Task: estimate the DFT-PBEsol result for substitutional B on the C site (BC) in MAX-phase Mo2GaC (1/8 substitution).
Answer: density of states within about 0.4 eV of the Fermi level 0.568 states/eV per atom

Task: estimate the DFT (r2SCAN) result for substitutional S on the N site (SN) (site 1 of 2) in Sc2Hf3NbN6 (C2/m) (1/18 substitution).
Answer: density of states within about 0.4 eV of the Fermi level 0.240 states/eV per atom

Q: What does DFT (r2SCAN) give for Ru2NiCu (P2/m)?
A: The density of states within about 0.4 eV of the Fermi level is 1.214 states/eV per atom.

Q: What does DFT (r2SCAN) give for Nb6WCN6 (P3m1)?
A: The density of states within about 0.4 eV of the Fermi level is 0.141 states/eV per atom.

Q: What does hybrid DFT (HSE06) give for substitutional Co on the Fe site (CoFe) in Fe2TlS2 (I4/mmm) (1/10 substitution)?
A: The density of states within about 0.4 eV of the Fermi level is 0.303 states/eV per atom.

Task: estimate the optB88-vdW result for neutral H in an interstitial position (H_i) in Ta3MoSi2 (Fmm2) (cell size N_atoms = 36).
Answer: density of states within about 0.4 eV of the Fermi level 0.676 states/eV per atom

Task: estimate the DFT (LDA) result for a neutral Te vacancy in Y5SnTe4 (I4/m) (30-atom cell).
Answer: density of states within about 0.4 eV of the Fermi level 0.516 states/eV per atom

Q: What does TM give for a neutral Pt-on-V antisite in Hf2V3Pt (R-3m) (24-atom cell) (remark: doubtful: the cell isn't fully relaxed)?
A: The density of states within about 0.4 eV of the Fermi level is 0.903 states/eV per atom.

Task: estimate the hybrid DFT (HSE06) result for substitutional As on the Al site (AsAl) in L10 TiAl (with 4.17% arsenic).
Answer: density of states within about 0.4 eV of the Fermi level 0.553 states/eV per atom

Q: What does r2SCAN+SOC give for Ti4Ga5Sn (P4/m)?
A: The density of states within about 0.4 eV of the Fermi level is 0.482 states/eV per atom.

Q: What does HSE03 give for Zr2Sn (I4/mcm)?
A: The density of states within about 0.4 eV of the Fermi level is 0.430 states/eV per atom.

Q: What does hybrid DFT (HSE06) give for a neutral Te monovacancy (VTe) (next to 1 Mo and 2 Ta) in TaMo3Se6Te2 (Cm) (cell size N_atoms = 24) (remark: doubtful: the average over energy may be far from the value at the Fermi level itself, and can even change the other way)?
A: The density of states within about 0.4 eV of the Fermi level is 0.094 states/eV per atom.

Task: estimate the TM result for Ba2Zn4Ga3Ge (C222).
Answer: density of states within about 0.4 eV of the Fermi level 0.454 states/eV per atom

Task: estimate the hybrid DFT (HSE06) result for a neutral Si-on-Ge antisite defect (SiGe) (site 2 of 5) in Ge5Si4C (Imm2) (cell size N_atoms = 50) (remark: doubtful: the average over energy may be far from the value at the Fermi level itself, and can even change the other way).
Answer: density of states within about 0.4 eV of the Fermi level 0.021 states/eV per atom

Q: What does DFT (LDA) give for Zn substituting for Ga (site 2 of 3) in Y2Pt3PdGa4 (C222) (1 in 12)?
A: The density of states within about 0.4 eV of the Fermi level is 0.550 states/eV per atom.

Q: What does HSE06+D3(BJ) give for HfZrTaSe6 (Cm)?
A: The density of states within about 0.4 eV of the Fermi level is 0.255 states/eV per atom.

Q: What does DFT-PBEsol give for a neutral Al monovacancy (VAl) in Ta2WAl (P4/mmm) (cell size N_atoms = 32)?
A: The density of states within about 0.4 eV of the Fermi level is 0.629 states/eV per atom.

Q: What does SOGGA give for Co substituting for Mn in L12 MnPt3 (Pm-3m) (1 in 8) (remark: doubtful)?
A: The density of states within about 0.4 eV of the Fermi level is 0.892 states/eV per atom.

Q: What does hybrid DFT (HSE06) give for TiIr2 (Pnma)?
A: The density of states within about 0.4 eV of the Fermi level is 0.438 states/eV per atom.

Q: What does DFT (r2SCAN) give for LaCu2GaGe (I4mm)?
A: The density of states within about 0.4 eV of the Fermi level is 0.368 states/eV per atom.

Task: estimate the DFT (r2SCAN) result for Pd4AuIn3 (P4/mmm).
Answer: density of states within about 0.4 eV of the Fermi level 0.333 states/eV per atom

Q: What does r2SCAN+D3(BJ) give for Pd3NiSe8 (C2/m)?
A: The density of states within about 0.4 eV of the Fermi level is 0.385 states/eV per atom.

Task: estimate the DFT (r2SCAN) result for a neutral Pt vacancy (11-fold site) in ScPt5Si (P4/mmm) (28-atom cell).
Answer: density of states within about 0.4 eV of the Fermi level 0.307 states/eV per atom

Q: What does MS-PBEl give for Ta substituting for Zr in Zr2Fe2In (P4/mbm) (1 in 12)?
A: The density of states within about 0.4 eV of the Fermi level is 0.727 states/eV per atom, the spin polarisation near the Fermi level is -5.14 %, the net spin moment of the cell is 19.31 μB and the largest spin moment on one atom is 2.108 μB.